Computed values

1. WSc5YO12 (space group P1): PET-MAD-S 1.6 (machine-learned potential) transverse speed of sound in a polycrystal 3.868 km/s, elastic Debye temperature 566.5 K
2. InAl7Cu2Ag2 (space group Fmm2): PET-OMat-S (machine-learned potential) transverse speed of sound in a polycrystal 2.494 km/s, elastic Debye temperature 316.9 K
3. CaMg5N2Bi2 (space group I4/mmm): DFT (LDA) transverse speed of sound in a polycrystal 3.226 km/s, elastic Debye temperature 410.1 K
4. In2PSb (space group Cm): DFT-PBEsol transverse speed of sound in a polycrystal 2.168 km/s, elastic Debye temperature 232.7 K
5. ZnMgHg4Se4Te2 (space group C222): PET-MAD-S 1.6 (machine-learned potential) transverse speed of sound in a polycrystal 1.521 km/s, elastic Debye temperature 164.4 K
6. RbKTl2Au4Te4 (space group C2/m): PET-MAD-S 1.6 (machine-learned potential) transverse speed of sound in a polycrystal 1.376 km/s, elastic Debye temperature 145.0 K
7. CoFeB (space group Ima2): MACE-MPA-0 (machine-learned potential) transverse speed of sound in a polycrystal 4.360 km/s, elastic Debye temperature 697.5 K
8. SnPb5Te6 (space group C2/m): HISS transverse speed of sound in a polycrystal 1.924 km/s, elastic Debye temperature 196.0 K